MgNi2Sn (Fm-3m), (110) surface, no spin | DFT (r2SCAN) | work function Φ: 4.2 eV
Lu5Zr2TiN8(10-12) surface (P-3m1) | DFT (r2SCAN) | work function Φ: 3.1 eV
ScW2C3(10-14) surface (P6_3/mmc) | DFT (r2SCAN) | work function Φ: 4.3 eV
Mg4In(110) surface (I4/m) | DFT (r2SCAN) | work function Φ: 3.9 eV
Sc3S4 (I4/mmm), (100) surface | DFT (r2SCAN) | work function Φ: 3.7 eV
NaPd3Ge2(20-21) surface (P6/mmm) | DFT (r2SCAN) | work function Φ: 4.4 eV
Fe2CoRh (Fm-3m), (110) surface | DFT (r2SCAN) | work function Φ: 4.8 eV
TiV2Mo6(3-1-21) surface (P-31m) | DFT (r2SCAN) | work function Φ: 4.3 eV
Hf3VB8(10-14) surface (P6/mmm) | DFT (r2SCAN) | work function Φ: 4.4 eV
ThCu5Sn (Pnma), (103) surface | r2SCAN+rVV10 | work function Φ: 3.9 eV
TiW3 (R-3m), (01-12) surface | DFT (r2SCAN) | work function Φ: 4.0 eV
Y4Al2O(001) surface (I4/mmm) | DFT (r2SCAN) | work function Φ: 3.1 eV
Ta8MoGa2Sn(010) surface (Cccm) | DFT (r2SCAN) | work function Φ: 4.5 eV
YMnC2 (Cmcm), (130) surface | DFT (r2SCAN) | work function Φ: 3.5 eV
β′-Mg9Si5(11-20) surface | DFT (r2SCAN) | work function Φ: 2.7 eV
Y5Ni2Rh3(10-17) surface (R-3m) | DFT (r2SCAN) | work function Φ: 3.2 eV